Simulation summary

| Formula | Symmetry | Case | Functional | Result |
|---|---|---|---|---|
| tetragonal TiCoPd2 | P4/mmm | - | PBEsol | D_calc 9.89 g/cm³; ΔE vs. competing phases 73 meV per atom; DOS at EF 0.60 per eV per atom |
| Ni3In2Bi5 | C2/m | - | r²SCAN+rVV10 | cell volume per atom 23.8 Å³/atom |
| orthorhombic Li3Nb3Mo4B20 | Imm2 | - | r²SCAN, at 300 K with vibrations | equilibrium volume at 300 K (r2SCAN + phonons) 8.74 Å³/atom |
| Cs6CdBr6Cl2 | Fm-3m | - | G₀W₀@r²SCAN, before the exciton | computed Eg (G0W0, no excitonic correction) 6.21 eV |
| trigonal LaSnTaO6 | P312 | - | r²SCAN+rVV10 | cell volume per atom 14.1 Å³/atom |
| triclinic Ga2AlSbTe6 | P1 | - | r²SCAN+rVV10 | cell volume per atom 32.5 Å³/atom |
| YAu3O3 | P63/mmc | - | r2SCAN | formation energy -1.19 eV/atom |
| monoclinic Mg3Te2Se | Cc | - | r²SCAN+rVV10 | incompressibility 42 GPa |
| Hg2SeS4 | C2 | - | HSE06 | computed bandgap 2.29 eV |
| tetragonal Cu2HfF8 | I422 | double counting: following, bands: r2scan, kelvin: 600 | r²SCAN+DMFT at 600 K | DMFT magnetic-ion character of the band-edge states (lesser of the two edge values, 0 if there is no gap or a broad band defines it) 80 % |
| orthorhombic La2NI3 | Cmme | - | vdW-DF-cx | D_calc 5.52 g/cm³; ΔE vs. competing phases 34 meV per atom |
| monoclinic AlGe5Bi2 | C2/m | - | r²SCAN+rVV10 | cell volume per atom 25.8 Å³/atom |
| tetragonal Mn4AlSnGe | P4mm | - | r2SCAN | D_calc 6.60 g/cm³; ΔE vs. competing phases 72 meV per atom; crystal binding energy relative to isolated atoms 3.49 eV/atom; DOS at EF 0.47 per eV per atom |
| rhombohedral Pt2CrTe2 | R3m | - | r2SCAN | D_calc 9.59 g/cm³; ΔE vs. competing phases 308 meV per atom; crystal binding energy relative to isolated atoms 4.02 eV/atom; DOS at EF 0.47 per eV per atom |
| La3RuGe2 | Pnma | - | r2SCAN | cell volume per atom 26.6 Å³/atom |
| monoclinic MoCoPt2 | C2/m | - | r2SCAN | cell volume per atom 14.2 Å³/atom |